DFT results

PBEsol predicts that Fe3Cu [Pm-3m] has a lowest zone-center optical phonon frequency (negative if imaginary) of 214.6 cm^-1. MACE-MPA-0 (machine-learned potential) gives HfMnIrSn [F-43m] a lowest zone-center optical phonon frequency (negative if imaginary) of 126.7 cm^-1. MACE-MPA-0 (machine-learned potential) gives Ga2BN3 [Imm2] (at 5 GPa) a lowest zone-center optical phonon frequency (negative if imaginary) of 156.4 cm^-1. PET-OMat-S (machine-learned potential) gives SrMg2Cu2 [I4/mmm] a lowest zone-center optical phonon frequency (negative if imaginary) of 104.0 cm^-1.